First-principles data

transition-state theory on HSE06-D3(BJ)//r²SCAN+rVV10 gives the reaction Ge-O-H* + GaMe3 → Ge-O-GaMe2* + CH4 (next cycle's ligand exchange; following O-H* + GeCl4 → O-GeCl3* + HCl and then O-GeCl3* + H2O → O-GeCl2(OH)* + HCl and then O-GeCl2(OH)* + H2O → O-GeCl(OH)2* + HCl and then O-GeCl(OH)2* + H2O → O-Ge(OH)3* + HCl; the grafted Ge is bonded to one O of the surface) on (101) face of α-cristobalite (SiO$_2$) bearing 4.9 single silanols (≡Si–OH) per square nanometre (cell area 1.63 nm²) (remark: r2SCAN+rVV10 missed its lab check on barriers) a lg(r/s⁻¹) per vacant site for reaction from the gas phase at 100 °C and 1 Torr of 0.9, a lg(r/s⁻¹) per vacant site for reaction from the gas phase at 200 °C and 1 Torr of 0.7, a lg(r/s⁻¹) per vacant site for reaction from the gas phase at 300 °C and 1 Torr of 0.6, a lg(r/s⁻¹) per vacant site for reaction from the gas phase at 400 °C and 1 Torr of 0.5, a log10 of the rate constant (s⁻¹) for reaction from the adsorbed state at 100 °C of 3.4 and a log10 of the rate constant (s⁻¹) for reaction from the adsorbed state at 200 °C of 5.4.

transition-state theory on rev-vdW-DF2//r²SCAN+rVV10 gives the etch step (*Ge)(*GeH)Ge(OH)2 + H2O(g) → (*GeH)Ge(OH)3 + *GeH (H2O breaking the Ge-Ge back bond; once the site has reacted with 1 H2O) on H/Ge(110) at a coverage of one H on every top-layer Ge atom (cell area 1.36 nm²) (remark: r2SCAN+rVV10 missed its lab check on barriers) a log10 of the rate of passage through the TS in s⁻¹ per free site from the gas-phase reactant at 1 Torr and 25 °C of -6.4, a log10 of the rate of passage through the TS in s⁻¹ per free site from the gas-phase reactant at 1 Torr and 250 °C of -2.4, a log10 of the rate of passage through the TS in s⁻¹ per free site from the gas-phase reactant at 1 Torr and 600 °C of -0.1, a log10 of the rate constant in s⁻¹ for reaction from the adsorbed state at 25 °C of -2.7, a log10 of the rate constant in s⁻¹ for reaction from the adsorbed state at 250 °C of 4.0 and a log10 of the rate constant in s⁻¹ for reaction from the adsorbed state at 600 °C of 7.6.

transition-state theory on rev-vdW-DF2//r²SCAN+rVV10 predicts that the reaction SiH3CH3(g) → SiH3* + CH3* (dissociative adsorption) at the two atoms of the upper terrace's last dimer (bare Si and bare Si) on Si(001)-(2×1) with SB steps having rebonded edges and H passivation away from the reaction site (4.73 nm² supercell) (remark: r2SCAN+rVV10 missed its lab check on barriers; a bare dimer is flat rather than buckled in some state) has a log rate (base 10, s⁻¹ per free site) with the gas at 1 Torr as the initial state, at 400 °C of -5.0, a log rate (base 10, s⁻¹ per free site) with the gas at 1 Torr as the initial state, at 600 °C of -3.4, a log rate (base 10, s⁻¹ per free site) with the gas at 1 Torr as the initial state, at 800 °C of -2.4, a log rate (base 10, s⁻¹ per free site) with the gas at 1 Torr as the initial state, at 1000 °C of -1.7, a log10 of the rate constant in s⁻¹ from the adsorbed state at 400 °C of 3.6 and a log10 of the rate constant in s⁻¹ from the adsorbed state at 600 °C of 5.5.

transition-state theory on HSE06-D3(BJ)//r²SCAN+rVV10 gives the ligand transfer F* + SiCl(CH3)3 → Cl* + SiF(CH3)3, which hands Cl to a top Si atom (originally bonded to 3 N and 1 F) on β-Si3N4(0001) with 6.0 F and 6.0 NH per nm² (1.50 nm² cell) (remark: r2SCAN+rVV10 missed its lab check on barriers) a lg(r/s⁻¹) per free surface site at 150 °C, starting from the gas at a pressure of 1 Torr of -24.4, a lg(r/s⁻¹) per free surface site at 250 °C, starting from the gas at a pressure of 1 Torr of -19.8, a lg(r/s⁻¹) per free surface site at 350 °C, starting from the gas at a pressure of 1 Torr of -16.6, a log10 of the rate constant (s⁻¹) from the adsorbed state at 150 °C of -18.4, a log10 of the rate constant (s⁻¹) from the adsorbed state at 250 °C of -12.8 and a log10 of the rate constant (s⁻¹) from the adsorbed state at 350 °C of -9.0.